First-principles data

Within DFT-PBE, the (10-10) face of PtCrTe$_4$ in P-3m1 (slab thickness = 13.7 Å) is found to have a density of states within about 0.2 eV of the Fermi energy of 0.484 states/eV per atom, an electron spin polarization in an energy window around E$_F$ of 17.81 % and a maximum site-projected spin moment of 3.188 Bohr magnetons.

The (010) face of ordered Sc$_{0.75}$Al$_{0.25}$N in C2/m (slab thickness = 7.7 Å) was studied in DFT-PBEsol, where its IP equals 3.5 eV.

Within r2SCAN+rVV10, Pd$_2$Pt$_3$ in C2/m (remark: doubtful) is found to have a density of states within about 0.4 eV of the Fermi energy of 1.429 states/eV per atom.

The (110) surface of ScAlN2 in P4/mmm (8.5 Å film) was studied in DFT (LDA), where its mean NN distance equals 2.049 Å, its z$_{max}$ − z$_{min}$ of the slab's atomic positions equals 6.500 Å and its minimum interatomic distance equals 1.956 Å.

AlGa$_3$In$_2$N$_6$ in Cm was studied in DFT-PBEsol, where its calculated band-gap energy equals 1.1 eV.

Within DFT-PBE, the (11-20) face of Na$_6$SiTe in P-6m2 (slab thickness = 5.3 Å) is found to have a surface energy per unit area of 0.2 J/m².

Within optB88-vdW, the (100) face of CoIrGeSi in P2$_1$ (slab thickness = 4.6 Å) (remark: doubtful: it includes the strain energy of another functional's geometry) is found to have a surface energy per unit area of 1.4 J/m².

The (010) face of NiPdSi$_2$ in Pmn2$_1$ (slab thickness = 21.5 Å) was studied in DFT-PBEsol, where its mean NN distance equals 2.331 Å, its z$_{max}$ − z$_{min}$ of the slab's atomic positions equals 20.28 Å and its minimum interatomic distance equals 2.253 Å.

Within PBE+D3(BJ), AgInCl4 in C2/m is found to have an E$_{form}$ of -1.0 eV/atom.

The (11-20) face of Cd$_2$NF in R-3m (slab thickness = 6.9 Å) was studied in RPBE (remark: doubtful: it includes the strain energy of another functional's geometry), where its surface energy per unit area equals 0.9 J/m².

Within HSE06@PBE, a free-standing 2D crystal of HgCd$_2$Cl$_6$ is found to have an IP of 8.7 eV.

The (111) face of L12 GaFe$_3$ in Pm-3m (slab thickness = 8.4 Å) was studied in DFT (LDA), where its vacuum work function equals 5.1 eV.

Within HSE06@PBE, a free-standing 2D crystal of Sn$_2$HfS$_5$Se in Cm (2-layer stack) is found to have a calculated E$_g$^dir of 1.712 eV.

LuAsO4 in I41/amd was studied in r2SCAN+rVV10, where its calculated largest spacing between adjacent energy levels near the Fermi level equals 4.673 eV and its calculated electronic gap between occupied and empty levels equals 4.673 eV.

Ni$_2$Pd$_3$PtSi$_3$ in Amm2 was studied in DFT (LDA), where its density of states within about 0.2 eV of the Fermi energy equals 0.217 states/eV per atom.

Pb substituting for Ga (site 2 of 2) in Ga2Al3As5 in Cm (1 in 6) was studied in DFT-PBEsol (remark: doubtful), where its total spin magnetic moment of the cell equals 0.205 Bohr magnetons and its maximum site-projected spin moment equals 0.024 Bohr magnetons.

A neutral oxygen interstitial defect in WHfC in P3m1 (vs. pure elements, 27 atoms/cell) was studied in DFT-PBEsol, where its formation energy equals -2.8 eV.

Within DFT-r2SCAN, WV$_3$Ti$_6$Si$_6$ in P312 is found to have a V/N of 14 Å3/atom.

Within rigid-ion Morse (force field), the (100) face of ordered Mg$_{0.6}$Zn$_{0.4}$O in C2/m (slab thickness = 17.5 Å) is found to have a surface energy per unit area of 2.8 J/m².

Within PET-OMat-S+D3(BJ) (machine-learned potential), ordered In$_{0.8}$Al$_{0.2}$As$_{0.4}$Sb$_{0.6}$ in R3m is found to have a bulk modulus B of 48 GPa.

Sn$_2$TiSe$_6$ in R-3 was studied in PBE+D3(BJ), where its density of states within about 0.4 eV of the Fermi energy equals 0.464 states/eV per atom.

Within DFT-PBEsol, the (11-20) face of AlGa$_2$PAs$_2$ in P3m1 (slab thickness = 4.0 Å) is found to have a conduction band minimum below the vacuum level of 3.8 eV.

Within DFT (LDA), the (11-20) surface of MgPbSSe in R3m (8.1 Å film) is found to have a calculated band-gap energy of 1.7 eV.

The (010) face of NiPtSi$_2$ in Pmc2$_1$ (slab thickness = 5.7 Å) was studied in DFT-r2SCAN, where its density of states within about 0.2 eV of the Fermi energy equals 0.573 states/eV per atom.